First-principles data

crystal  symmetry  system  functional  E$_{surf}$ [J/m^2]
NiCoFe (001) surface  P2/m  d$_{slab}$ = 6.1 Å  MACE-MPA-0 (machine-learned potential)  2.17
Pd$_2$LaGe$_2$ (100) surface  I4/mmm  d$_{slab}$ = 8.8 Å  PBE  1.11
rutile-type magnesium hydride (100) surface  -  d$_{slab}$ = 6.8 Å  PET-MAD-S 1.6+D3(BJ) (machine-learned potential)  0.81
Ga$_5$P$_2$As$_3$ (100) surface  Imm2  d$_{slab}$ = 7.9 Å  PBEsol  0.76